First-principles data

m-zirconium dioxide, substitutional W on the Zr site, charge 0, spin 1, about C1 symmetry, nucleus: Zr with 7 O at 2.06 to 2.26 Å, 3.45 Å from the atom with the most spin
functional: r2SCAN on HSE06 geometries
remark: hardly checked against measurements for such a metal; the isotropic part lacks core polarization; in a test radical the isotropic part was over 25% off the all-electron value
Zr-91 spin-dipolar hyperfine constant A_dip (A∥ = A_iso + 2A_dip): -0.33 MHz